Chevrel-phase Mo3Te4, +1% uniaxial strain along [0001] by r²SCAN+D3(BJ)-ATM => energy relative to the unstrained cell 0.289 meV/atom, uniaxial stress, positive in tension 0.316 GPa
orthorhombic Nb3ZrSi2 [Fmm2, No. 42], +2% biaxial strain in the (010) plane, other dimensions held by SevenNet-l3i5 (machine-learned potential) => energy relative to the unstrained cell 14.68 meV/atom, mean in-plane stress, positive in tension 6.473 GPa
PtSn4-type Sn4Ir, -2.4% biaxial strain in the (010) plane by r2SCAN => energy relative to the unstrained cell 14.17 meV/atom, mean in-plane stress, positive in tension -4.241 GPa
cubic AuW3 [Pm-3n, No. 223], +0.8% uniaxial strain along [111] by r²SCAN+SOC => energy relative to the unstrained cell 0.279 meV/atom, uniaxial stress, positive in tension 0.745 GPa
orthorhombic Al3Rh5 [Cmmm, No. 65], -0.5% biaxial strain in the (001) plane by MACE-MPA-0 (machine-learned potential) => energy relative to the unstrained cell 0.678 meV/atom, mean in-plane stress, positive in tension -1.584 GPa
Si2N2O [Cmc21], +2.4% shear strain between [100] and [001] by r2SCAN => energy relative to the unstrained cell 1.388 meV/atom, shear stress 1.533 GPa
beta-cristobalite SiO2 [I-42d, No. 122], -1.2% biaxial strain in the (100) plane by PET-MAD-S 1.6 (machine-learned potential) => energy relative to the unstrained cell 1.362 meV/atom, mean in-plane stress, positive in tension -1.485 GPa
alpha-PtTi, +2% biaxial strain in the (100) plane by MEAM (force field) => energy relative to the unstrained cell 12.64 meV/atom, mean in-plane stress, positive in tension 6.130 GPa
monoclinic AlInCu2O4 [P2/m, No. 10], +1% biaxial strain in the (100) plane, other dimensions held by SevenNet-l3i5 (machine-learned potential) => energy relative to the unstrained cell 2.815 meV/atom, mean in-plane stress, positive in tension 3.640 GPa
pseudowollastonite-type SrSiO3, -1.5% biaxial strain in the (010) plane by PBEsol => energy relative to the unstrained cell 3.264 meV/atom, mean in-plane stress, positive in tension -2.195 GPa
trigonal Mn2PbCl6 [P-31m, No. 162], -2% uniaxial strain along [0001] by PET-OMat-S (machine-learned potential) => energy relative to the unstrained cell 0.870 meV/atom, uniaxial stress, positive in tension -0.526 GPa
tetragonal GaCuDy2 [P4/mmm, No. 123], -2.25% uniaxial strain along [001], other dimensions held by SevenNet-l3i5 (machine-learned potential) (remark: not the ground state) => energy relative to the unstrained cell 3.361 meV/atom, uniaxial stress, positive in tension -2.252 GPa